formula & symmetry & case & functional & remark & result \\
\hline
amorphous oxide of In and Zn in the atomic ratio 2:1 & - & In atom (neighbours O at 2.05, 2.16, 2.16, 2.19 and 2.25 Å; nearest metal In at 3.02 Å; 2.42 Å from the defect) at an O vacancy (charge +2; the missing O was bonded to 2 In and 2 Zn; nearest metals Zn at 2.0 Å, In at 2.2 Å, Zn at 2.3 Å, In at 2.4 Å and In at 3.6 Å) & LAK on r²SCAN geometries & such values missed their lab check, which had only other elements; a learned potential made the glass; includes a lasting rearrangement of the glass; the sign means little, as η is near 1 & C_Q(¹¹⁵In) -285 MHz; electric field gradient asymmetry parameter 0.95 \\
sinoite (Si2N2O) & - & complex of a phosphorus dopant on a silicon site and a phosphorus dopant on a silicon site, charge -1, spin 1/2, about C1 symmetry, nucleus: Si with 1 O at 1.63 Å and 3 N at 1.70 to 1.74 Å, 3.8 Å from the atom with the most spin & DD-PBE0 on HSE06 geometries & this charge is never the stable one & spin-up minus spin-down electron count in the atom's Voronoi cell 0.001 electrons \\
second transition state in the aqueous cleavage of the Ge-Ge bond of GeH(OH)2-GeH3 (a cluster model of germanium) by HF with H3O⁺ & - & 3 further explicit waters, etchant at 1 mol/L, its parts already together, associative path; at this point: Ge-Ge breaks & ωB97M-V/SMD//B3LYP-D4 & - & Wiberg bond index (WBI) for the Ge-Ge bond to the departing group 0.11; IAO partial charge of the central Ge 1.53 e; net atomic charge of the leaving Ge from IAO population analysis -0.38 e \\
the gas-phase insertion Si(CH3)4 + SiHCl → CH3SiHClSi(CH3)2CH3 & - & - & r²SCAN-D4//ωB97X-D3(BJ) & - & enthalpy of reaction at 298 K -207.1 kJ mol⁻¹ \\
aluminum nitride AlN & - & complex of a scandium dopant on an aluminum site and a lithium dopant on an aluminum site, charge -1, spin 1/2, about Cs symmetry, nucleus: N with 3 Al at 1.82 to 1.85 Å and 1 Li at 1.95 Å, 3.21 Å from the atom with the most spin, mean of 2 alike & PBEsol on HSE06 geometries & the sign means little, as η is near 1 & ¹⁴N NQCC 0.60 MHz \\
reaction MoH2(EtCp)2* → MoH(EtCp)2* + H* on Mo(110) precovered with 9.1 CO per nm² & - & 1.75 nm² of surface per periodic cell & optB88-vdW//rev-vdW-DF2 & the same calculation in rev-vdW-DF2 missed its lab check on clean surfaces' barriers; an adsorbate's ring lies on the surface, and has nearly left its metal; an adsorbed state may be short-lived & barrier height from the adsorbed reactant to the transition state 0.35 eV \\
H loss from CHCHCHC* to give CCHCHC* and H* on the Si-terminated (10-11) facet of hexagonal-phase MoSi2 & - & - & r²SCAN+rVV10//rev-vdW-DF2 & the same calculation in rev-vdW-DF2 missed its lab check; the surface itself rearranges; a much lower path may exist & barrier height from the adsorbed reactant to the transition state 1.05 eV \\
HfN & Fm-3m & randomly placed Cu atoms on Hf sites, 2.9 per 100 lattice sites, or 6% of the Hf sites & PBEsol & - & density of states at the Fermi level 0.28 states/(eV atom) \\
WC & P-6m2 & Pd migration by the vacancy mechanism, on W's site, paired with a vacancy of W & PBEsol on r²SCAN geometries & the same calculation in r2SCAN missed its lab check & activation energy of diffusion at a fixed vacancy concentration 3.15 eV \\
reaction Ru(dmpd)2* → Ru(CH3C(CH)CHC(CH2)CH3)(dmpd)* + H* on Ru(0001) precovered with 10.1 H per nm² & - & 1.59 nm² cell, dmpd: 2,4-dimethylpentadienyl & r²SCAN+rVV10//rev-vdW-DF2 & the same calculation in rev-vdW-DF2 missed its lab check on clean surfaces' barriers; the search may have missed a lower arrangement of the layer; any barrier to entering the layer is left out & Ea,app (from the gas-phase reactant) -1.24 eV \\
CdI2-type HfS2 & - & vanadium dopant on a hafnium site & r²SCAN+rVV10 & this charge state isn't settled & net atomic charge of V from Bader analysis, defect charge state -2 1.41 e \\
wurtzite-type GaN with beryllium substituted on 4.17% and tin on 4.17% of the cation sites & - & unstressed, one Ga44Be2Sn2N48 SQS, +P to −P along the lowest unconstrained path located, 48 f.u. switched & LDA & not checked against measurements & polarisation switching barrier 116.1 meV per formula unit \\